bare Ru(0001) versus methylated amorphous SiO2 (SiOCH model) with 2.8 Si-CH3 per nm² and 1.4 OH per nm², initial uptake of tricarbonyl(trimethylenemethane)ruthenium after the inhibitor butanal (100 Pa; a layer with a one-molecule gap in each cell wherever it stays), precursor pressure of 10 Pa / transition-state theory on optB88-vdW//r2SCAN+rVV10 (no better than guessing on published processes) (remark: r2SCAN+rVV10 missed its lab check on sticking probabilities; first steps on ideal surfaces, not a film's selectivity; one patch of a glass that a learned potential made; the limits are for a further step that takes 1 s or no time; the slab may have a lower form; this approach missed its lab check on selectivity; uptake on Ru(0001) is rough; uptake on SiOCH may be too low) / lower limit of log10 of the uptake rate on Ru(0001) over that on SiOCH (250 °C) 3.4 / lower limit of log10 of the uptake rate on Ru(0001) over that on SiOCH (350 °C) 3.0 / upper limit of log10 of the uptake rate on Ru(0001) over that on SiOCH (250 °C) 5.1 / upper limit of log10 of the uptake rate on Ru(0001) over that on SiOCH (350 °C) 6.5